| compound | symmetry | system | method | remark | isotropic ⁶⁹Ga hyperfine coupling a [MHz] | axial ⁶⁹Ga hyperfine coupling b (A∥ = a + 2b) [MHz] |
|---|---|---|---|---|---|---|
| wurtzite GaN | P63mc | Fe on Ga's site next to Zn on Ga's site, charge 0, spin 2, about C1 symmetry, nucleus: Ga with 4 N at 1.94 to 1.99 Å, 3.19 Å from the atom with the most spin | DD-PBE0 on HSE06 geometries | the isotropic part lacks core polarization | 12.7 | 0.49 |